Computed values

crystal; symmetry; system; theory; theoretical Eg [eV]; experiment
wurtzite gallium(III) arsenide; -; -; SCAN0; 2.1; GaAs (phase not stated): band gap 1.43 eV (near room temperature)
Zn3Sn2SiP6; C2; -; DFT (PBEsol); 0.6; -
Zr2InGa; P4/mmm; -; HSE06 hybrid DFT; 0.0; -
Cu2HOCl; P4mm; -; rVV10; 0.2; -
strontium cadmium oxide SrCd2O3; P-3m1; -; DFT (PBEsol); 0.8; -
InGa4Sb2As3; R3m; -; HSE06 hybrid DFT; 0.0; -
Sc-Hf-Pt-Zn compound ScHfPtZn; P4mm; -; HSE06 hybrid DFT; 0.0; -
CuAu-ordered GaAlN2; P-4m2; -; PBE0; 4.9; -
Mg2SnPbPAs3; P1; -; LDA (VWN); 0.2; -
cubic double perovskite strontium aluminum niobate; -; +1.6% uniaxial deformation along [110]; r2SCAN meta-GGA; 3.4; -
Li6NI3; P-3m1; -; PBEsol+D3; 2.1; -
scandium gallium nitride Sc2Ga3N5; Imm2; -; HSE06 hybrid DFT; 3.7; -